Simulation summary

(11-1) Cs2GeCl4 surface in C2/m, #12
functional: r²SCAN+rVV10
specific surface energy: 0.21 J m⁻²

(001) TaNbS surface in P4/nmm, #129
functional: vdW-DF3-opt2
specific surface energy: 0.39 J m⁻²

(10-10) Pb3CuSiSe4Br3 surface in P63, #173, another cut
functional: r2SCAN meta-GGA
specific surface energy: 0.22 J m⁻²

(01-12) Ni4ZnGa6Ge2 surface in R-3m, #166, no spin
functional: r2SCAN meta-GGA
specific surface energy: 0.97 J m⁻²

(10-11) Sr6HfZr2Ge2SiO18 surface in P-3, #147
functional: r2SCAN meta-GGA
specific surface energy: 1.28 J m⁻²

RbAgZrSeS2 in Cmcm, (112) surface
functional: r²SCAN+rVV10
specific surface energy: 0.57 J m⁻²

(10-10) ordered W0.5Mo0.5O3 surface in P3, #143
functional: r²SCAN+U
specific surface energy: 0.55 J m⁻²

(10-12) Rh2WO6 surface in P-31m, #162
functional: DFT (PBEsol)
specific surface energy: 1.58 J m⁻²

(100) Al15GeTe8S16 surface in Cm, #8
functional: r²SCAN+rVV10
remark: perhaps lowered by a distortion
specific surface energy: 0.64 J m⁻²

(061) CrB-type HfAl surface
functional: r2SCAN meta-GGA
specific surface energy: 2.01 J m⁻²

(010) NaZn6Mo16TcO56 surface in P1, #1
functional: r2SCAN meta-GGA
specific surface energy: 0.18 J m⁻²

(001) TmNb3MoS8 surface in Cmcm, #63
functional: r2SCAN meta-GGA
remark: may be polar
specific surface energy: 1.11 J m⁻²

(001) SrTa2O6 surface in I4/mmm, #139
functional: r2SCAN meta-GGA
specific surface energy: 1.25 J m⁻²

elpasolite Cs2KAlF6 in Fm-3m, (111) surface
functional: r2SCAN meta-GGA
specific surface energy: 0.41 J m⁻²

Pd6B in C2/c, (110) surface
functional: r²SCAN+rVV10
specific surface energy: 2.03 J m⁻²

Rb2MgH4 in Pnma, (001) surface
functional: r2SCAN meta-GGA
specific surface energy: 0.19 J m⁻²

(010) MgBe19S20 surface in Cc, #9
functional: r2SCAN meta-GGA
specific surface energy: 0.52 J m⁻²

(001) Zr3AlGe2Si3 surface in Cmcm, #63
functional: r2SCAN meta-GGA
specific surface energy: 1.55 J m⁻²

(10-13) Mn2Rh3Sb surface in P-3m1, #164
functional: r2SCAN meta-GGA
specific surface energy: 1.58 J m⁻²

SrCu3O4 in Cmmm, (001) surface
functional: r2SCAN meta-GGA
remark: may be polar
specific surface energy: 0.94 J m⁻²

(101) Ca2TiO4 surface in I4/mmm, #139
functional: r²SCAN+rVV10
remark: perhaps lowered by a distortion
specific surface energy: 1.16 J m⁻²

Si4O7S2 in C2/c, (001) surface
functional: r2SCAN meta-GGA
specific surface energy: 0.42 J m⁻²

(10-11) Ca2Pd6Si surface in R-3m, #166
functional: r2SCAN meta-GGA
specific surface energy: 1.29 J m⁻²

(331) La2Sn2O7 pyrochlore surface
functional: r2SCAN meta-GGA
remark: may be polar
specific surface energy: 1.45 J m⁻²